First-principles data

| crystal | method | remark | result |
|---|---|---|---|
| Cl-transfer step from adsorbed CH$_{3}$Cl to the Ir(111) surface, CH$_{3}$Cl* → CH$_{3}$* + Cl* | optB88-vdW//rev-vdW-DF2 | the same calculation in rev-vdW-DF2 missed its lab check; a stray imaginary mode, so a lower structure may lie near; the program warned about an electronic state | activation energy (E$_{a}$) relative to the adsorbed reactant state 1.13 eV; apparent activation energy relative to the gas-phase reactant 0.54 eV |
| the reaction CH3N* → CH3* + N* on Ni/Si-terminated NiSi(111) | optB88-vdW//rev-vdW-DF2 | the same calculation in rev-vdW-DF2 missed its lab check | activation energy (E$_{a}$) relative to the adsorbed reactant state 2.15 eV |